First-principles data

Task: estimate the r2SCAN result for an ordered alloy with As on 1 of 16 Ge sites in Ge (Fd-3m) (neutral Ge15As cell of symmetry F-43m, in shear on (111) along [11-2], other stresses relaxed).
Answer: ΔV/V_0 at shear strain γ = 38.5% -4.9 % and ΔV/V_0 at shear strain γ = 42% -5.8 %

Task: estimate the PBEsol on HSE06 geometries result for the In_{Si}-Co_{i} complex in diamond cubic Si (charge 0, spin 1, about C3v symmetry, nucleus: In with 4 Si at 2.47 to 2.59 Å and 1 Co at 2.57 Å, part of the defect, 2.57 Å from the atom with the most spin) (remark: the isotropic part lacks core polarization).
Answer: Fermi contact hyperfine parameter a of ¹¹⁵In -24.0 MHz and ¹¹⁵In anisotropic HF coupling A_aniso (A∥ = A_iso + 2A_aniso) -18.6 MHz

Q: What does rev-vdW-DF2 give for splitting of CHNC* into CH* + CN* on the mixed aluminum/ruthenium-terminated RuAl(110) surface (remark: this method missed its lab check)?
A: The activation energy (E_a) relative to the adsorbed reactant state is 0.36 eV.

Task: estimate the harmonic transition-state theory on r2SCAN+rVV10//rev-vdW-DF2 result for SiH4* dissociation to SiH3* + H* on the Ru/Si termination of CsCl-type RuSi(110), Cl-precovered at 8.2 nm⁻² (0.97 nm² surface supercell) (remark: the same calculation in rev-vdW-DF2 missed its lab check on clean surfaces' barriers; the surface itself rearranges; the layer has a lower arrangement that the search missed; the layer rearranges into a higher form than its reference, and a lower one may exist; the search may have missed a lower arrangement of the layer).
Answer: log10(k_1/s⁻¹), forward step, T = 200 °C 9.2, log10(k_1/s⁻¹), forward step, T = 300 °C 9.9 and log10(k_1/s⁻¹), forward step, T = 400 °C 10.4

Q: What does RPBE//rev-vdW-DF2 give for the reaction CH3OH* → CH3* + OH* on Ru(10-15) precovered with 2.4 Me-amd per nm² (1.69 nm² cell, Me-amd: N,N'-dimethylacetamidinate) (remark: the clean surface was searched harder than the layer; the clean surface's cell may differ in width)?
A: The transition-state energy relative to that on the clean surface, both referenced to the gas phase is 0.70 eV.

Q: What does HSE06 give for the Si_{La}-Sr_{La} complex in A-type La2O3 (most favourable atomic arrangement for each defect charge) (remark: not checked against measurements)?
A: The minimum principal component of the elastic dipole tensor for q = 0 (positive = expansive) is -10.0 eV, the middle principal value of the elastic dipole tensor P_ij at q = 0 (positive = expands the crystal) is -8.6 eV and the largest principal value of the elastic dipole tensor in charge state 0 (positive for lattice expansion) is 4.0 eV.

Task: estimate the HSE06 result for Au on C's site in C (Fd-3m) (charge +1, spin 1, about C3v symmetry, nucleus: C with 4 C at 1.51 to 1.56 Å and 1 Au at 2.52 Å, 2.52 Å from the atom with the most spin, mean of 3 alike).
Answer: ¹³C Fermi contact term a -7.29 MHz, dipolar part of the ¹³C hyperfine interaction, (A∥ − A_iso)/2 0.53 MHz, Voronoi spin population of the atom -0.003 electrons, N_s↑ − N_s↓ in the atom's PAW sphere -0.002 electrons and p-orbital spin population in the atom's PAW sphere -0.007 electrons

Task: estimate the harmonic transition-state theory on r2SCAN+rVV10//rev-vdW-DF2 result for the reaction Ir(Cp)* → Ir* + (Cp)* on Ir(111) precovered with 3.9 N per nm² (1.03 nm² cell) (remark: the same calculation in rev-vdW-DF2 missed its lab check on clean surfaces' barriers; DFT didn't follow the whole path).
Answer: log10(k_1/s⁻¹), forward step, T = 200 °C -6.8, log10(k_1/s⁻¹), forward step, T = 300 °C -3.6, log10(k_1/s⁻¹), forward step, T = 400 °C -1.4 and log10 k_b (s⁻¹ per site, unit coverages) at 300 °C 9.5

Task: estimate the r2SCAN+rVV10 result for one H2O molecule in amorphous phase of Nb2O5 (lowest-energy interstitial site of one cell, centre 2.54 Å from the nearest pristine host atom, shortest contact with the host H···O 1.55 Å, static configuration) (remark: a learned potential made the glass; for the intact gas, which may also react with the glass).
Answer: q_Bader(molecule) 0.06 e, greatest distance between bonded atoms of the molecule 1.017 angstrom, max. glass-atom displacement 0.28 angstrom and ΔE_strain of the amorphous host 0.48 eV

Q: What does PBEsol give for randomly placed Si atoms on Cr sites in Cr3Si (Pm-3n) (6.2 per 100 lattice sites, or 8% of the Cr sites, begun with parallel moments)?
A: The root mean square deviation (RMSD) of atomic positions from the lattice sites is 0.04 angstrom and the maximum principal strain across cells, referenced to the volume-matched perfect crystal, with an uncertainty of up to 2 percentage points is 0.2 %.

Q: What does r2SCAN on r2SCAN+rVV10 geometries give for a C atom (in C4H10O3P; bonded to 2 H and 2 C; one of 2 alike) of reacted BuPO3H2 (split into C4H10O3P (on Hf) and H (on O)) on amorphous HfO2 with 6.7 OH groups/nm² (at a coverage of 0.42/nm²) (remark: one small patch, and a learned potential made the glass; other products may be lower)?
A: The Bader atomic charge q(C) in the electronic ground state is 0.04 e, the QTAIM charge of C in the presence of the core hole, including the hole's charge is -1.04 e, the increase in the adsorbate's Bader electron population with the core hole (an overestimate of the charge transfer) is 0.07 and the spread of initial-state C 1s binding-energy shifts over like sites (maximum minus minimum) is 0.06 eV.

Task: estimate the r2SCAN result for Ir_{Zr} in monoclinic ZrO2 (P2_1/c) (spin-polarized, total moment 4 μB at charge state +3 and 3 μB at charge state +2) (remark: the spin is unsure; one charge would lose its carrier to a band).
Answer: ΔQ (+3/+2) 2.12 amu^½ Å and ΔR_max between charge states +3 and +2 0.17 angstrom

Q: What does PBEsol ΔSCF on r2SCAN+rVV10 geometries give for a surface N atom (bonded to Si, and to W of the adsorbate; accepting an H bond from N; level with the adsorbate-free surface's top heavy atom) beside the adsorbed product of the step N-WCl4* + N2H4 → N-WCl3(NHNH2)* + HCl (earlier: WCl5 binds at N-H and loses Cl as HCl) on β-Si3N4(0001) with 6.0 NH2 and 6.0 NH per nm² (coverage 0.67 per nm²) (remark: its lab check passed, but had no case like this; the product may have lower forms)?
A: The binding energy E_b of the nitrogen 1s level with respect to the vacuum level of the surface without adsorbates (calibrated to one measured line) is 400.65 eV and the ΔBE(N 1s) vs. the substrate peak is 0.10 eV.

Task: estimate the r2SCAN on HSE06 geometries result for the Zr_{Si}-Cu_{i} complex in alpha-quartz SiO2 (charge +2, spin 1/2, about C1 symmetry, nucleus: O with 2 Si at 1.62 to 1.65 Å, 2.62 Å from the atom with the most spin).
Answer: nuclear quadrupole coupling constant of ¹⁷O -4.68 MHz and Voronoi spin population of the atom 0.017 electrons

Task: estimate the HSE06 result for a regular Hf-O bond near the interface of orthorhombic HfO2(100) on amorphous SiO2 (0.6 Å into the orthorhombic HfO2 from interface 1, total charge 0, reaction: Hf-O + H2O → Hf-OH + H-O) (remark: one path at one site in one model; not checked against measurements).
Answer: energy of the final state relative to the initial state 0.16 eV

Task: estimate the rev-vdW-DF2 result for the reaction Zr(CH3)I3* + H* → ZrI3* + CH4* on Al-terminated D023-ZrAl3(110) (remark: this method puts whole depositions too far uphill).
Answer: Δ_rE for separately adsorbed species 0.19 eV